Calculated properties

Q: What does transition-state theory with Eckart tunneling on ωB97M-V//ωB97X-D3(BJ) give for gas-phase WO₂Cl₂ + CH₃CH(CH₃)OH ⟶ WO₂(CH₃CH(CH₃)O)Cl + HCl (remark: this method missed its lab check on rates)?
A: The log10 of the ratio of reaction rate to collision rate at 100 °C in the high-pressure limit is -7.5, the log10 of the ratio of reaction rate to collision rate at 200 °C in the high-pressure limit is -7.3, the log10 of the ratio of reaction rate to collision rate at 300 °C in the high-pressure limit is -7.1 and the log10 of the ratio of reaction rate to collision rate at 400 °C in the high-pressure limit is -7.0.

Q: What does transition-state theory with Eckart tunneling on ωB97M-V//ωB97X-D3(BJ) give for Ta(OH)₂F₃ + H₂O → Ta(OH)₃F₂ + HF (gas-phase protonolysis) (remark: this method missed its lab check on rates)?
A: The log10 of the ratio of reaction rate to collision rate at 100 °C in the high-pressure limit is -6.4, the log10 of the ratio of reaction rate to collision rate at 200 °C in the high-pressure limit is -5.7, the log10 of the ratio of reaction rate to collision rate at 300 °C in the high-pressure limit is -5.3 and the log10 of the ratio of reaction rate to collision rate at 400 °C in the high-pressure limit is -5.0.